[rev-vdW-DF2//r2SCAN+rVV10] diamond(100)-(2×1):H, one H on each dimer atom, etch step (*C)2(*CH)CH + OH(g) → (*C)2(*CH)C• + H2O(g) (OH• taking H), 1.01 nm² cell (remark: not checked against measurements): energy of adsorption before the reaction step (negative if bound) = -0.56 eV, reaction energy from the separated reactants to the separated products = -0.78 eV, ΔE from separated reactants to adsorbed products, prior to desorption = -1.12 eV, E_des(product) = 0.35 eV
[PBE0-D3(BJ)/SMD//B3LYP-D4] aqueous etch step in which acetic acid breaks the Hf-O bond of the HfO2 model cluster Hf(OH)3-OHf(OH)3, 3 further explicit waters, etchant at 1 mol/L, a path on which the metal first binds the new group (remark: this method missed its lab check; includes the metal's uptake of water; the metal may hold too few waters; forms with a further bridge, which can be much lower, were left out): Gibbs free energy of the first transition state (Hf-O bond formation) relative to the separated reactants at 25 °C = -63.8 kJ mol⁻¹
[HSE06] substitutional Ga on the Si site near the interface of SiO2 on the polar faces of Al0.25Ga0.75N, 1.2 Å into the amorphous SiO2 from interface 2, the N face, (000-1), of Al0.25Ga0.75N against SiO2, at a site bonded to 1 N + 3 O (remark: one site in one model; a metastable level; this method missed its lab check): ε(0/-1) − E_VBM, Al0.25Ga0.75N = 0.72 eV, distance below the Al0.25Ga0.75N CBM of the Fermi level at which charge states 0 and -1 have equal formation energy = 3.00 eV, E(0/-1) − E_V, with E_V of amorphous SiO2 = 1.58 eV, E_C − E_t (0/-1, a-SiO2) = 5.89 eV
[PW6B95-D3(BJ)//ωB97X-D3(BJ)] the gas-phase ligand exchange SiH(N(CH3)2)3 + BH3 → SiH2(N(CH3)2)2 + BH2N(CH3)2 (remark: not checked against measurements): enthalpy barrier at 298 K with respect to the free reactants on the singlet potential energy surface = -51.3 kJ mol⁻¹
[r2SCAN] substitutional fluorine impurity (F_O) in an amorphous oxide of Ga and Zn in the atomic ratio 1:5, at an O site originally bonded to Ga at 1.87 Å, Zn at 2.02 Å, Zn at 2.03 Å, Zn at 2.12 Å (remark: a learned potential made the glass; not checked against measurements; one site in one model; includes a lasting rearrangement of the glass): Fermi level, counted upwards from the conduction band minimum, at which the ion takes two electrons and parts into a neutral O vacancy and a distant ion (charge +1) = 0.84 eV
[r2SCAN with HSE06 band edges] cubic BAs (F-43m), Bi on As's site: sole stable charge state = 0.00 e
[ωB97X-D3(BJ)] gaseous Rh(C2H5)(EtCp)I: electric dipole magnitude = 5.69 D
[r2SCAN+rVV10] Mo/o-Hf0.5Zr0.5O2/Mo stack in short circuit ((001)-oriented Pca2_1 film, (110)-oriented metal), 8 cation planes thick, ordered alloy, bcc Mo strained to fit the film, abrupt single-domain model, polarization counted from cubic fluorite, with Ti in place of the metal of the electrode's first plane at its top interface, polarized toward the top interface, planes counted from the interface that the polarization points away from (remark: not checked against measurements): local density of states at the Fermi energy in cation plane 1 = 0.12 per eV per cation, local density of states at the Fermi energy in cation plane 2 = 0.0077 per eV per cation, local density of states at the Fermi energy in cation plane 3 = 0.00047 per eV per cation, local density of states at the Fermi energy in cation plane 4 = 0.00010 per eV per cation, local density of states at the Fermi energy in cation plane 5 = 0.00058 per eV per cation, local density of states at the Fermi energy in cation plane 6 = 0.0072 per eV per cation
[r2SCAN+rVV10] otherwise bare In2O3(111) slab in the bixbyite structure carrying 10.1 adsorbed HCl per nm², 1.78 nm² cell (remark: a rebuilt layer, which a real surface needn't reach; from a provisional projection): ICOHP before modification, averaged over the intact back bonds between O and lifted surface In bound to 4 added Cl = -3.17 eV, bond-averaged ICOHP after modification between a lifted surface In bound to 4 added Cl and the O neighbours to which it is still back-bonded = -3.30 eV
[ωB97M-V/C-PCM//B3LYP-D4] H3PO4 attack on an InCl2(H2O)-AsH2 cluster representing InAs with In–As bond rupture in aqueous medium, 3 further explicit waters, etchant at 1 mol/L, a path on which the metal first binds the new group (remark: this method missed its lab check; the change with temperature is unreliable; the metal has fewer neighbors than in many solids, so may react far more easily than its film; the metal may hold too few waters; ωB97M-V's barriers on metals are below measured ones): log10 k (Eyring, per bond, k in s⁻¹, 80 °C, 1 M etchant) = 3.2, log10 k (Eyring, per bond, k in s⁻¹, 160 °C, 1 M etchant) = 3.3
[HSE06 on r2SCAN geometries] amorphous In-Ga oxide (In:Ga = 1:1), In atom (bonded to 5 O at 2.04 to 2.26 Å) (the higher in coupling of 2 such), defect-free, quenched sample 6 (remark: such values missed their lab check, which had only other elements; a learned potential made the glass; the sign means little, as η is near 1): ¹¹⁵In quadrupole coupling C_Q (eQV_zz/h) = 228 MHz
[DD-RSH-CAM] Ge4Se3S (P-1), interstitial W, an ordered alloy (remark: a lower state may be missing; a charge may not be stable; this method missed its lab check on levels): ZPL position for electron capture by a center of charge +1 = 0.73 eV
[r2SCAN+rVV10//rev-vdW-DF2] Si2Cl6(ads) on TiSi2(111) (C54 phase, Si-terminated, precovered with CH3CH(CH3)O at 3.7 × 10¹⁴ cm⁻²), 1.36 nm² cell (remark: the same calculation in rev-vdW-DF2 missed its lab check on clean surfaces; the surface itself rearranges): surface binding energy of the adsorbate, E_b (negative if bound) = -0.57 eV, change in E_ads with respect to the pristine surface (positive = less strongly bound) = -0.07 eV
[HSE06] monoclinic HfO2 (P21/c), In on Hf's site next to Si on Hf's site, charge 0, spin 1/2, about C1 symmetry, nucleus: Hf with 7 O at 2.02 to 2.33 Å, 3.54 Å from the atom with the most spin (remark: a lower, rearranged state exists; the isotropic part lacks core polarization): isotropic component of the ¹⁷⁷Hf hyperfine tensor = -9.49 MHz, dipolar ¹⁷⁷Hf hyperfine coupling constant T (A∥ = a_iso + 2T) = 0.70 MHz
[r2SCAN] Ga2O3 in the amorphous phase, O atom (bonded to 4 Ga; 3.74 Å from the defect) at an O vacancy (charge +2; the missing O was bonded to 3 Ga; nearest metals Ga at 1.9 Å, Ga at 1.9 Å, Ga at 2.0 Å, Ga at 3.1 Å and Ga at 3.2 Å) (remark: not checked against measurements; a learned potential made the glass; without the cell's charged background, about 0.2 eV higher per unit of positive charge; with the core hole its sign may differ): initial-state contribution to the O 1s binding energy shift from the average over O atoms in the defect-free film = 0.71 eV, initial-state O 1s core-level binding energy shift relative to the same atom in the defect-free structure = 0.24 eV
[HSE06 ΔSCF on r2SCAN+rVV10 geometries] hydroxylated anatase TiO2(001), with 4.7 terminal OH per nm², O atom (in C2H7O3Ti; bonded to C and Ti) of the adsorbed product of the step O-Ti(OMe)3* + H2O → O-Ti(OH)(OMe)2* + MeOH (earlier: Ti(OMe)4 monomer binds at O-H and loses OMe as MeOH), coverage 0.78 per nm² (remark: its lab check passed, but had no case like this; the real surface's full reconstruction is left out; the product may have lower forms): O 1s binding energy (referenced to the vacuum level of the adsorbate-free surface, calibrated to one measured line) = 536.82 eV, oxygen 1s core-electron binding energy shift (ΔCEBE) from the same level in the substrate = 1.06 eV